{"compound": "Li2Mg2HgCd5", "space_group": "P21/m", "method": "DFT-r2SCAN", "magnetization M [μB per atom]": 0.00}